First-principles data

Compound  Symmetry  Case  Functional  Remark  Result
BAs (F-43m) with a substitutional zinc concentration of 1.1×10²¹ cm⁻³ (3.12% of the boron sublattice)  -  neutral dopants arranged periodically, fixed undoped r2SCAN cell, without spin-orbit interaction  LAK on r2SCAN geometries  not checked against measurements  distance of EF below the VB edge 0.339 eV; EC − EF 1.861 eV
dissociation of adsorbed AlHF2 into adsorbed AlF2 and H on the Al/Ru-terminated RuAl(110) surface  -  -  harmonic transition-state theory on RPBE//rev-vdW-DF2  -  log10 of the rate constant of the forward reaction in s⁻¹ at 200 °C 11.5; log10 of the rate constant of the forward reaction in s⁻¹ at 300 °C 11.8; log10 of the rate constant of the forward reaction in s⁻¹ at 400 °C 12.1; base-10 logarithm of the reactive sticking coefficient at 300 °C 0.0
amorphous Ga-Zn oxide (Ga:Zn = 1:1)  -  Zn atom (neighbours O at 1.94, 1.95 and 2.15 Å; H at 1.62 Å; nearest metal Zn at 2.78 Å; 1.62 Å from the defect) at an O vacancy with one H 2.2 Å away (charge -1; as H on metal; the missing O was bonded to 2 Ga and 2 Zn; the metals nearest to the vacant site are Ga at 1.4 Å, Ga at 1.6 Å, Zn at 2.1 Å, Zn at 2.6 Å and Zn at 2.7 Å)  HSE06 on r2SCAN geometries  such values missed their lab check; a learned potential made the glass; metals trap two of the electrons  electric quadrupole interaction constant C_Q(⁶⁷Zn) 29.1 MHz; electric-field-gradient (EFG) asymmetry η 0.22
Mo  Im-3m  ordered alloy with Sn on 1 of 16 Mo sites, neutral Mo15Sn cell of symmetry Pm-3m, in tension along [100], other stresses relaxed  RPBE  -  true tensile stress at 15% strain 20.2 GPa; true tensile stress at 17.5% strain 18.5 GPa
[Al(C10H13N2O8)(H2O)]⁰(aq)  -  octahedral, singlet, ligand bound by 2 amine N and 3 carboxyl O, protonated at carboxyl O; ligand, in any protonation state: ethylenediaminetetraacetate  ωB97M-V/SMD//B3LYP-D4 with no outer waters  -  IAO charge on Al 1.38 e; intrinsic atomic orbital charge on the ethylenediaminetetraacetate ligand -1.53 e; net charge of the inner-sphere water molecule in the intrinsic atomic orbital basis 0.14 e; partial charge on the most positive H atom from intrinsic atomic orbital analysis 0.443 e
4H-SiC  -  H-O pair (H_i–O_C), on the hexagonal site of C, net spin 0 μB at charge +3 and 1 μB at charge +2  HSE06  one charge is never the lowest (negative U); the pair isn't bound at some charges; one vibration describes it poorly; such values missed their lab check  HR factor, q = +3, starting at the q = +2 geometry 17; effective mode energy in charge state +3, one-dimensional +3/+2 configuration coordinate 52 meV; HR factor, q = +2, starting at the q = +3 geometry 13; effective mode energy in charge state +2, one-dimensional +3/+2 configuration coordinate 48 meV; luminescence band width at 0 K for capture of a hole by the defect with charge +2 0.34 eV
(101) surface of α-cristobalite SiO2 with a single-silanol density of 4.9 nm⁻²  -  C atom (in a molecule with no bond to the surface; bonded to H, 2 C and Hf; one of 10 alike) of intact adsorbed HfCp2Cl2, coverage 0.61 per nm²  r2SCAN on r2SCAN+rVV10 geometries  -  ground-state QTAIM charge of C -0.15 e; Bader charge of C with the core hole (hole charge included) -1.27 e; adsorbate Bader electron gain in the core-hole state (overstates charge transfer) 0.05; range of initial-state C 1s core-level shifts among like atoms (max − min) 0.39 eV
gaseous LaCl3(PMe3)  -  name: trichloro(trimethylphosphine)lanthanum  ωB97M-V//ωB97X-D3(BJ)  -  proportion of La 5d character in the extra electron's orbital in the optimised anion structure 52 %; proportion of La 6s character in the extra electron's orbital in the optimised anion structure 27 %; contribution from outside the free atoms' occupied shells to the extra electron's orbital in the optimised anion 13 %; RMS orbital radius of the additional electron in the relaxed negative ion 2.4 Å
C  Fd-3m  Li on C's site, net spin 2 μB at charge +1 and 3 μB at charge 0  r²SCAN  the spin is unsure; such energies were too low in their lab check  vertical luminescence energy for conduction-band electron capture, initial defect charge +1 3.46 eV; vertical absorption energy for exciting an electron from the defect at charge 0 to the conduction band 4.05 eV; photon energy of vertical emission on hole capture at charge 0, if radiative 0.31 eV; vertical photoionization energy for hole emission from charge state +1 0.90 eV
oxidative addition of SiH2Cl2 to Ir(hfac)(CO)2 in the gas phase, giving Ir(SiH2Cl)(hfac)Cl(CO)2  -  hfac: hexafluoroacetylacetonate  ωB97M-V//ωB97X-D3(BJ)  this method missed its lab check on activation energies  activation enthalpy ΔH‡ at 298 K for the singlet pathway from isolated reactants 84.1 kJ/mol
a bilayer of GaSe-type GaInSe2 (Se-In-Ga-Se from the bottom) on GaSe-type GaInSe2 (Se-Ga-In-Se from the bottom) midway between AbbA BccB and AbbA CaaC stacking  -  sites lettered from the bottom, anions in capitals  r2SCAN+rVV10  not checked against measurements  energy difference ΔE from the AbbA BccB stacking order 14.70 meV per unit cell; interlayer distance between facing atomic planes 3.304 Å
hydroxylated monoclinic HfO2(-111), with 2.3 terminal OH and 2.3 bridging OH per nm²  -  band of the antisymmetric C-H stretch of CH2 bonded to C and Ga (mixed with the antisymmetric C-H stretch of CH3 bonded to C; one mode per cell) at the reacting site after the step O-H* + GaEt3 → O-GaEt2* + C2H6, 1.3 nm² cell  PBEsol  the product may have lower forms  mean length of the bonds involved in the stretch 1.106 Å
the gas-phase dissociative ionization e⁻ + HfEt(NMe2) → HfEt + NMe2⁺ (rearranged) + 2 e⁻  -  -  ωB97M-V//ωB97X-D3(BJ)  not checked against measurements; the spin-orbit correction may lower a closed shell slightly too much  thermochemical reaction threshold ΔE(0 K) 9.69 eV
amorphous Ga-Zn mixed oxide with a molar Ga-to-Zn ratio of 2:1  -  O atom (bonded to 2 Ga and 1 Zn; 3.97 Å from the defect) at interstitial H (charge +1; as a hydroxyl; nearest metals Zn at 2.3 Å, Ga at 2.4 Å, Ga at 2.9 Å, Zn at 3.0 Å and Ga at 3.1 Å)  LAK on r2SCAN geometries  such values missed their lab check; a learned potential made the glass; includes a lasting rearrangement of the glass  C_Q (e²qQ/h) of ¹⁷O 5.24 MHz
bcc Fe  -  Sc substitutional  PBEsol  -  m_loc (solute) -0.2 μB; ΔM_tot (defective minus pristine cell) -4.1 μB
amorphous GeO2  -  reaction Ge-O + NH3 → Ge-NH2 + H-O of one molecule with one Ge-O bond, at one 1.77 Å bond picked as typical, with the attacked Ge bonded to 4 O, and the leaving O to 2 Ge at an angle of 113° to the bond  transition-state theory on r2SCAN+rVV10  not checked against measurements; a learned potential made the glass; other bonds change too; the attacked bond doesn't fully break; no tunnelling or back reaction  log10(r/s⁻¹) for the per-bond rate r at 400 °C and an equilibrium gas pressure of 1 bar -3.1; log10(r/s⁻¹) for the per-bond rate r at 900 °C and an equilibrium gas pressure of 1 bar 0.5
adsorbed CH3O on Ir(111) with preadsorbed PF3 at 2.9 per nm²  -  1.03 nm² cell  optB88-vdW//rev-vdW-DF2  the same calculation in rev-vdW-DF2 missed its lab check on clean surfaces  ΔEf (vs. CH4(g), H2O(g), H2(g)) 1.01 eV; adsorption energy relative to that on the clean surface (positive = destabilized) -0.06 eV
wurtzite GaN  P63mc  Al on Ga's site next to F on N's site, charge +1, spin 1/2, about Cs symmetry, nucleus: N with 4 Ga at 1.94 Å, 1.94 Å from the atom with the most spin  DD-PBE0 on HSE06 geometries  this charge is never the stable one  a_iso(¹⁴N) 31.1 MHz; ¹⁴N dipolar HFCC A_dip (A∥ = A_iso + 2A_dip) 3.55 MHz; CQ(¹⁴N) -0.12 MHz; net unpaired spin inside the atomic Voronoi polyhedron 0.078 electrons
hydroxylated monoclinic ZrO2(001) surface (7.5 bridging OH/nm²)  -  Al atom (in C4H10AlO; bonded to O and C, and to 3 O of the surface) of the adsorbed product of the step O-H* + AlMe2(OiPr) → O-AlMe(OiPr)* + CH4, coverage 0.93 per nm²  HSE06 ΔSCF on r2SCAN+rVV10 geometries  its lab check passed, but had no case like this; its calibration, in a metal, may not carry over; the product may have lower forms  Al 2p3/2 BE (vs. E_vac of the adsorbate-free surface, one-point calibration to experiment) 78.32 eV
Mo3Al  Pm-3n  isolated [110] wire in vacuum, 0.64 nm in diameter,, 15 atoms per repeat, as Al4Mo11, 300 K, current along the wire  RPBE on rescaled r2SCAN geometries  not checked against measurements  G_ball 2.29 G₀; ballistic conductance normalised to cross-sectional area 0.537 ×10¹⁵ S/m²; ballistic conductance per unit area normalised by its bulk value 1.10; σ/σ_bulk in the constant relaxation time approximation with τ = τ_bulk 0.543
CoH(PF3)4(ads) → Co(PF3)4(ads) + H(ads) on CoSi2(111) (Si termination, Co precoverage 6.1 nm⁻²)  -  1.49 nm² cell  harmonic transition-state theory on RPBE//rev-vdW-DF2  the barrier may be far too high, as the path may not begin at the reactant's lowest pose; the program warned about an electronic state; only an estimate, as no saddle converged; may be too fast, as any rise to the separated fragments isn't counted  base-10 logarithm of the reactive sticking coefficient at 300 °C -20.3
the reaction CHNH* → CNH* + H* on Al-terminated Ni2Al3(10-11)  -  -  rev-vdW-DF2  -  stretched C-H bond length in the TS geometry (bond breaking) 2.00 Å; transition-state imaginary-mode wavenumber with immobile slab atoms, sign dropped 696 cm-1; net adsorbate charge at the transition state from Bader analysis -2.75 e; zero-point energy correction to the forward activation energy -0.18 eV
the reaction Ti(N(CH3)2)3(Cp)* + H* → Ti(N(CH3)2)3* + CpH* on Si/Ti-terminated C54-TiSi2(131) (axes a < b < c)  -  -  rev-vdW-DF2  this method missed its lab check; an adsorbate's ring lies on the surface, and has nearly left its metal; only an estimate, as no saddle converged  activation barrier with respect to the separately adsorbed reactants 0.36 eV
hafnon (HfSiO4)  -  Ni incorporated on the Hf sublattice, charge -1, spin 3/2, about Cs symmetry, nucleus: Si with 4 O at 1.62 Å, 2.82 Å from the atom with the most spin  PBEsol on HSE06 geometries  -  net unpaired spin inside the atomic Voronoi polyhedron 0.002 electrons
hydroxyl-terminated α-Al2O3(0001) (15.3 μ-OH/nm²)  -  band of the bend of OH bonded to two Al (mixed with the bend of OH bonded to two Al and Zn; the 4th highest in wavenumber of 4 such; one mode per cell) at the reacting site after the step O-SiMe3* + ZnEt2 → O-ZnEt* + SiMe3Et (earlier: SiMe3(NMe2) binds at O-H and loses NMe2 as HNMe2), 1.4 nm² cell  r2SCAN+rVV10  the product may have lower forms; less sure, as it couples to atoms that were held  relative contribution of the named vibration to the band 47 %
cubic GaAs  -  Pt at an interstitial site, in its lowest form at each charge  r²SCAN  -  lowest principal value of the force dipole tensor at defect charge q = 0 (positive when it dilates the crystal) 7.8 eV; middle principal value of the elastic dipole tensor Pij at q = 0 (positive = expands the crystal) 7.8 eV; P1 in the 0 charge state (elastic dipole principal values ordered P1 ≥ P2 ≥ P3, positive for dilatation of the crystal) 8.1 eV
MoN  Pnma  Ca migration by the vacancy mechanism, on Mo's site, paired with a vacancy of Mo, axes b < c < a  r²SCAN  this method missed its lab check; the perfect host can distort, which makes this less sure; a structure wasn't relaxed in its final electronic state  extrinsic diffusion activation energy (fixed vacancy concentration) 2.44 eV
amorphous 4:2:3 indium-gallium-zinc oxide  -  O atom (neighbours Zn at 1.88 Å (which has 3 O), Zn at 1.97 Å (4 O), In at 2.00 Å (4 O); 2.32 Å from the defect) at an O vacancy holding one H (charge 0; as H on metal; the missing O was bonded to 2 In and 1 Zn; nearest metals Zn at 1.9 Å, In at 1.9 Å, In at 2.9 Å, In at 2.9 Å and Ga at 3.2 Å)  HSE06 on r2SCAN geometries  a learned potential made the glass; this form is never the stable one in HSE06  s-channel spin population in the atom's projector augmented-wave sphere 0.002 electrons; p-projected spin density integrated over the atomic PAW sphere 0.046 electrons
ZrC  Fm-3m  F bound to the Zr vacancy, F next to 5 Zr and 2 C, host C displaced off the lattice sites, including the vacancy's formation, F taken from F2 gas, removed Zr referred to the pure element  PBEsol on rescaled r2SCAN geometries  not checked against measurements  solution energy E_sol excluding zero-point energy 2.82 eV; ZPE-corrected solution energy (ZPE from r2SCAN) 2.84 eV
the aqueous cleavage of the Ge-Ge bond of GeH2(GeH3)-GeH3 (a cluster model of germanium) by HF2⁻  -  4 further explicit waters, etchant at 1 mol/L, direct path with no adduct  PBE0-D3(BJ)/SMD//B3LYP-D4  this method missed its lab check; no saddle was found, so a constrained structure stands in for it  relative Gibbs free energy of TS1 (Ge-F bond making, Ge-Ge bond breaking, 25 °C, separated reactants = 0) 147.7 kJ/mol
rutile SnO2  P4_2/mnm  S incorporated on the O sublattice, net spin 0 μB at charge +2 and 1 μB at charge +1, in a metastable form at charge +2  HSE06  one charge is never the lowest (negative U); a lower electronic state was found; one vibration describes it poorly; such values missed their lab check  HR factor, q = +2, starting at the q = +1 geometry 34; effective mode energy in charge state +2, one-dimensional +2/+1 configuration coordinate 61 meV; effective mode energy in charge state +1, one-dimensional +2/+1 configuration coordinate 29 meV
otherwise clean Si0.75Ge0.25(001)-2×1  -  band of the Si-H stretch of SiH bonded to three Si (one mode per cell) at the reacting site before the step H* + H* → H2(g) (at the two atoms of one dimer (Si-H and Si-H)), 2.4 nm² cell  r2SCAN+rVV10  not checked against measurements  IR band intensity per simulation cell (electric field along the surface normal) 23 km/mol